First-principles data

MgNiZn11 [P-1], Co substitutional on Zn (Co_Zn) (next to 10 Zn), 1 in 22 / HSE06 hybrid DFT / density of states within about 0.4 eV of the Fermi level: 0.235 states/eV per atom
Mg7Sc [I4/mmm] / HSE06 hybrid DFT / density of states within about 0.4 eV of the Fermi level: 0.439 states/eV per atom